Calculated properties

AMSET without the carriers' screening of phonons (r2SCAN's bands fitted to HSE06's, with spin-orbit coupling) predicts that ZrSn2Se4 (zirconium tin selenide) [C2/m, no. 12] has a ratio of POP to total scattering rate for electrons in the pristine crystal at T = 900 K of 96 %, a ratio of the maximum n-type power factor along the best axis to the worst-axis power factor at the same carrier concentration (AMSET, 900 K) of 116.5, a maximum n-type power factor along the best axis at 900 K (AMSET) of 26.2 μW/(cm K²), an electrical conductivity σ calculated with AMSET for 10¹⁹ cm⁻³ electron doping at 900 K of 8 S/cm and an AMSET-calculated mobility at 900 K for an electron concentration of 10¹⁹ cm⁻³ of 5 cm2/V·s.

AMSET without the carriers' screening of phonons (r2SCAN's bands fitted to HSE06's, with spin-orbit coupling) predicts that LiGa6Si [R-3m] (temperature: 900, bands: hse06, carriers: electrons, doping: 19) has a ratio of POP to total scattering rate for electrons in the pristine crystal at T = 900 K of 81 %, an electron POP scattering rate at 900 K (undoped crystal) of 32.4 per ps and a thermoelectric power from AMSET for 10¹⁹ electrons/cm³ at 900 K of -297 uV/K.

AMSET without the carriers' screening of phonons (r2SCAN's bands fitted to HSE06's, with spin-orbit coupling) predicts that intermetallic Na2InAlSn4 [P21, no. 4] (temperature: 900, bands: hse06, carriers: electrons, doping: 19) has a ratio of POP to total scattering rate for electrons in the pristine crystal at T = 900 K of 88 %, an electron POP scattering rate at 900 K (undoped crystal) of 33.7 per ps and a thermoelectric power from AMSET for 10¹⁹ electrons/cm³ at 900 K of -319 uV/K.

AMSET without the carriers' screening of phonons (r2SCAN's bands fitted to HSE06's, with spin-orbit coupling) predicts that intermetallic K2GaAlSn4 [P21, no. 4] (temperature: 900, bands: hse06, carriers: electrons, doping: 19) has a ratio of POP to total scattering rate for electrons in the pristine crystal at T = 900 K of 83 %, an electron POP scattering rate at 900 K (undoped crystal) of 23.1 per ps and a thermoelectric power from AMSET for 10¹⁹ electrons/cm³ at 900 K of -373 uV/K.

AMSET without the carriers' screening of phonons (r2SCAN's bands fitted to HSE06's, with spin-orbit coupling) gives AgGaTeS [Pna21, no. 33] (temperature: 900, bands: hse06, carriers: electrons, doping: 19) a ratio of POP to total scattering rate for electrons in the pristine crystal at T = 900 K of 91 %, an electron POP scattering rate at 900 K (undoped crystal) of 78.8 per ps and a thermoelectric power from AMSET for 10¹⁹ electrons/cm³ at 900 K of -203 uV/K.